Computed values

We ran DFT-r2SCAN on HgCd₃STe₃ (P3m1) and found that its volume is 32.7 Å³ per atom.